First-principles data

- a-HfO2-coated a-InGaZn4O7, In atom (bonded to 5 O at 2.07 to 2.25 Å; 3.3 Å from the defect's centre; 0.6 Å into the amorphous InGaZn4O7 from the interface) at an O vacancy (charge 0; 2.0 Å into the amorphous InGaZn4O7 from the interface) in a stack: r²SCAN ΔSCF on HSE06 geometries (remark: atoms' shifts narrowly missed their lab check; one small model of the interface; includes a wider rearrangement of the stack; atoms move off their sites) ΔE_B(In 3d) relative to the same atom in the defect-free system 0.32 eV
- orthorhombic Hf0.5Zr0.5O2 MIM structure (W(001) electrodes, O excess of 6.0 atoms/nm²), O atom (bonded to 2 Hf at 2.12 to 2.23 Å and 2 Zr at 2.20 to 2.33 Å; 3.2 Å from the defect's centre; 4.0 Å into the orthorhombic Hf0.5Zr0.5O2 from the electrode's outer plane that the polarization points towards) at interstitial O (1.9 Å into the orthorhombic Hf0.5Zr0.5O2 from the electrode's outer plane that the polarization points towards) in a stack: PBEsol ΔSCF on r²SCAN geometries (remark: atoms' shifts narrowly missed their lab check; one small model of the interface; the stack has a lower, rebuilt form; includes a wider rearrangement of the stack; the oxide's binding energies are probably too high) Fermi-level-referenced O 1s binding energy (calibrated with one measured line) 530.77 eV